Within r2SCAN+rVV10, NiSnSb2S6 (space group Pnnm) is found to have a net moment of 0.00 μB per atom.
CaCuMgVSe4 (space group P1) was studied in r2SCAN, where its volume equals 22.4 Å³ per atom.
Within r2SCAN, NiSiN2 (space group Pna21) is found to have a largest atomic moment of 1.50 μB, a magnetisation of 0.00 T and a lead of parallel spins over the best other order of -16 meV per magnetic atom.
Hf2VAu (space group R-3m) was studied in r2SCAN, where its volume equals 19.0 Å³ per atom.
Within r2SCAN+rVV10, ScSbS3 (space group Pnma) is found to have a theoretical band gap of 1.44 eV.
TiSi3 (space group Imma) was studied in r2SCAN, where its density equals 3.52 g/cm³, its energy above competing phases equals 56 meV/atom, its cohesive energy equals 5.03 eV/atom and its states at Fermi level equals 0.22 per eV per atom.
H4Si5C2O8 (space group I-4) was studied in r2SCAN+rVV10, where its energy of formation equals -1.97 eV per atom.
Ag3InHfO5 (space group P-31m) was studied in r2SCAN, where its volume equals 15.0 Å³ per atom.